Simulation summary

1. regular Si-Si bond with added H and OH near the interface of SiO2 on Si0.75Ge0.25(001) strained to Si, z = 1.6 Å into Si0.75Ge0.25, with z = 0 at interface 1: HSE06 hybrid DFT (remark: one site in one model; a lower structure may be missing; its depth differs with its charge; not checked against measurements) reaction energy for passivation exchanging atoms with gas-phase H2 and O2, Fermi level at mid-gap of Si0.75Ge0.25, exothermic negative -2.65 eV, passivation reaction energy (negative if exothermic) from H2O (Fermi level at mid-gap of Si0.75Ge0.25) -0.03 eV
2. O vacancy with added H and OH near the interface of Si4O5N2 on Si(001), at a depth of 0.3 Å in amorphous Si4O5N2 from interface 1: HISS (remark: one site in one model; a lower structure may be missing; its depth differs with its charge; not checked against measurements) reaction energy for passivation exchanging atoms with gas-phase H2 and O2, Fermi level at mid-gap of Si, exothermic negative -4.49 eV, passivation reaction energy (negative if exothermic) from H2O (Fermi level at mid-gap of Si) -1.73 eV